First-principles data

Task: estimate the r²SCAN+U result for FeMnYO4 (R3m).
Answer: density 4.85 g/cm³ and energy above competing phases 34 meV/atom

Task: estimate the r²SCAN+rVV10 result for CrRb2Br4 (Cmce) (remark: the magnetic order is undecided).
Answer: net moment 0.57 μB per atom